DFT results

gaseous MnCp(CO)(SMe2)⁻, quartet, in loosely held pieces, anion of: carbonyl(cyclopentadienyl)(dimethyl sulfide)manganese by ωB97X-D3(BJ) (remark: a ground state's spin is unsure) → minimum Mn-C distance 1.778 Å, Mn–S interatomic distance 4.812 Å
gaseous MnCp(CO)2(OH2)⁻, doublet, in loosely held pieces, anion of: aquadicarbonyl(cyclopentadienyl)manganese by ωB97X-D3(BJ) → minimum Mn-C distance 1.755 Å